2H-WS2 (P63/mmc) with Hf on 4.17% of the W sites (7.7×10²⁰ cm⁻³), bulk layered crystal, periodic array of neutral dopants, at the undoped r2SCAN+rVV10 lattice, no spin-orbit coupling by TASK on r2SCAN+rVV10 geometries (remark: not checked against measurements; its carriers just fill a band of the ordered array, and might be free in a random alloy) => energy of the lowest VBM-derived level in the doped crystal relative to the undoped VBM -0.733 eV, lowest-sublevel spectral weight of the split valence band edge Ev 11 %, energy of the second-lowest VBM-derived level in the doped crystal relative to the undoped VBM 0.160 eV, share of the valence-band-edge spectral weight in the second-lowest split level 87 %